{"compound": "α-titanium monoxide", "space_group": "C2/m, #12", "system": "biaxial ε∥ = -1%, (001) plane", "method": "DFT (r2SCAN)", "strain energy Es [meV atom⁻¹]": 3.369, "average in-plane normal stress (+ tensile, − compressive) [GPa]": -4.817}
{"compound": "Ga3AlP3As", "space_group": "Amm2, #38", "system": "under uniaxial strain of -2.4% in the [100] direction", "method": "DFT (PBE)", "strain energy Es [meV atom⁻¹]": 5.132, "uniaxial stress σ (positive in tension) [GPa]": -3.125}
{"compound": "GaAsP2", "system": "nanosheet, +1.5% uniaxial strain along the shortest lattice vector", "method": "DFT (PBE)", "strain energy Es [meV atom⁻¹]": 1.596, "uniaxial stress as force per unit width (positive for tension) [N/m]": 1.076}
{"compound": "MgZnO2", "space_group": "P3m1, #156", "system": "biaxial ε∥ = +1%, (0001) plane", "method": "DFT (PBE)", "strain energy Es [meV atom⁻¹]": 1.546, "average in-plane normal stress (+ tensile, − compressive) [GPa]": 1.919}
{"compound": "zirconium nitride bromide (ZrNBr)", "system": "nanosheet, strained +1% along both in-plane axes", "method": "PET-OMAD-S+D3(BJ) (machine-learned potential)", "strain energy Es [meV atom⁻¹]": 2.631, "average in-plane stress σ2D (+ tensile, − compressive) [N/m]": 2.212}
{"compound": "Ni3Cu3Sn2", "space_group": "Pmm2, #25", "system": "under uniaxial strain of +1.2% in the [001] direction", "method": "SevenNet-0 (machine-learned potential)", "strain energy Es [meV atom⁻¹]": 0.452, "uniaxial stress σ (positive in tension) [GPa]": 0.884}
{"compound": "PbSnSeTe", "space_group": "P4/mmm, #123", "system": "under uniaxial strain of +2% in the [110] direction", "method": "PET-OMat-S (machine-learned potential)", "strain energy Es [meV atom⁻¹]": 3.656, "uniaxial stress σ (positive in tension) [GPa]": 1.769}
{"compound": "TaNb3O8", "space_group": "Cmmm", "system": "-1% biaxial strain in the (001) plane", "method": "SevenNet-l3i5 (machine-learned potential)", "strain energy Es [meV atom⁻¹]": 2.272, "average in-plane normal stress (+ tensile, − compressive) [GPa]": -2.955}
{"compound": "Y2AlSi2", "space_group": "Immm, #71", "system": "under uniaxial strain of +1.5% in the [010] direction", "method": "PET-OMAD-S (machine-learned potential)", "strain energy Es [meV atom⁻¹]": 1.674, "uniaxial stress σ (positive in tension) [GPa]": 1.744}
{"compound": "MgZn3O4", "space_group": "Pm", "system": "+2.25% shear strain between [001] and [100]", "method": "CHGNet 0.3.0 (machine-learned potential)", "strain energy Es [meV atom⁻¹]": 0.642, "shear stress σs [GPa]": 0.731}
{"compound": "FeCr2Se4", "space_group": "C2/m", "system": "-3% biaxial strain in the (010) plane", "method": "MACE-MPA-0 (machine-learned potential)", "strain energy Es [meV atom⁻¹]": 9.176, "average in-plane normal stress (+ tensile, − compressive) [GPa]": -2.679}
{"compound": "CuAu-ordered AlGaAs2", "space_group": "P-4m2, #115", "system": "biaxial ε∥ = +1.5%, (110) plane", "method": "DFT (PBEsol)", "strain energy Es [meV atom⁻¹]": 3.170, "average in-plane normal stress (+ tensile, − compressive) [GPa]": 1.487}
{"compound": "SnSi5C2", "space_group": "Cm, #8", "system": "biaxial ε∥ = -1.5%, (001) plane", "method": "MACE-MPA-0 (machine-learned potential)", "strain energy Es [meV atom⁻¹]": 3.256, "average in-plane normal stress (+ tensile, − compressive) [GPa]": -2.109}
{"compound": "In2Ga2AsSb3", "space_group": "Cm, #8", "system": "biaxial ε∥ = +1%, (001) plane", "method": "PET-OMat-S+D3(BJ) (machine-learned potential)", "strain energy Es [meV atom⁻¹]": 1.554, "average in-plane normal stress (+ tensile, − compressive) [GPa]": 0.798}
{"compound": "InAl2N3", "space_group": "P3m1, #156", "system": "under uniaxial strain of +3% in the [11-20] direction, other dimensions fixed", "method": "DFT (PBE)", "strain energy Es [meV atom⁻¹]": 9.692, "uniaxial stress σ (positive in tension) [GPa]": 8.189}
{"compound": "Zr6CN3", "space_group": "R3, #146", "system": "under uniaxial strain of +1.5% in the [0001] direction", "method": "PET-OMAD-S (machine-learned potential)", "strain energy Es [meV atom⁻¹]": 3.336, "uniaxial stress σ (positive in tension) [GPa]": 4.695}